{"compound": "monoclinic Y4GeAsS2", "space_group": "P2/m", "method": "r2SCAN", "bare Drude plasma energy [eV]": 3.88, "ħω of the lowest plasmon [eV]": 16.49, "fraction of incident sunlight absorbed by an opaque specimen [%]": 63, "fraction of daylight transmitted by a 10-nm-thick film [%]": 49, "spectral extent of optical hyperbolicity [eV]": 0.00, "absorptive part ε2 of the interband dielectric function averaged from 800 to 2500 nm": 2.9}
{"compound": "ZrFe4Sn", "space_group": "F-43m", "method": "r2SCAN", "bare Drude plasma energy [eV]": 2.32, "ħω of the lowest plasmon [eV]": 17.37, "−ε1/ε2 at 633 nm": 0.10, "fraction of incident sunlight absorbed by an opaque specimen [%]": 41, "fraction of daylight transmitted by a 10-nm-thick film [%]": 18, "absorptive part ε2 of the interband dielectric function averaged from 800 to 2500 nm": 39}